{"formula": "Pt8SrY3", "sg": "P3m1", "xc": "r²SCAN", "Re ε_r at 633 nm wavelength": -0.10, "optical dielectric constant (imaginary part, 633 nm)": 20}
{"formula": "AgCu3", "sg": "C2/m", "xc": "r²SCAN", "Re ε_r at 633 nm wavelength": -10, "optical dielectric constant (imaginary part, 633 nm)": 6.2}
{"formula": "CuNiZn6", "sg": "I4/mmm", "xc": "r²SCAN", "Re ε_r at 633 nm wavelength": -1.8, "optical dielectric constant (imaginary part, 633 nm)": 22}
{"formula": "Ga4Mg2Zn5", "sg": "Immm", "xc": "r²SCAN", "Re ε_r at 633 nm wavelength": -25, "optical dielectric constant (imaginary part, 633 nm)": 43}
{"formula": "Ir3Ga2B", "sg": "Pmm2", "xc": "r²SCAN", "Re ε_r at 633 nm wavelength": 1.5, "optical dielectric constant (imaginary part, 633 nm)": 16}
{"formula": "Hf2ScZr", "sg": "R3m", "xc": "r²SCAN", "Re ε_r at 633 nm wavelength": -1.8, "optical dielectric constant (imaginary part, 633 nm)": 19}
{"formula": "Au3BiIn2", "sg": "Cmcm", "xc": "r²SCAN", "Re ε_r at 633 nm wavelength": -22, "optical dielectric constant (imaginary part, 633 nm)": 20}
{"formula": "ordered TiRhCuIn0.5Al0.5", "sg": "P-4m2", "xc": "r²SCAN", "Re ε_r at 633 nm wavelength": 1.7, "optical dielectric constant (imaginary part, 633 nm)": 20}
{"formula": "Pt3SiY", "sg": "P4mm", "xc": "r²SCAN", "Re ε_r at 633 nm wavelength": -8.0, "optical dielectric constant (imaginary part, 633 nm)": 22}
{"formula": "Al8Si", "sg": "I4/mmm", "xc": "r²SCAN", "Re ε_r at 633 nm wavelength": -52, "optical dielectric constant (imaginary part, 633 nm)": 38}
{"formula": "NiPSb", "sg": "P21/c", "xc": "r²SCAN", "Re ε_r at 633 nm wavelength": 9.8, "optical dielectric constant (imaginary part, 633 nm)": 34}
{"formula": "Pt3ScZn2", "sg": "P-3m1", "xc": "r²SCAN", "Re ε_r at 633 nm wavelength": -8.6, "optical dielectric constant (imaginary part, 633 nm)": 11}